Calculated properties

With MACE-MPA-0+D3(BJ) (machine-learned potential), we obtain for an isolated sheet of Bi2Sb2STe5 (#6) (3-layer slab) a cleaving energy of 0.42 J/m^2.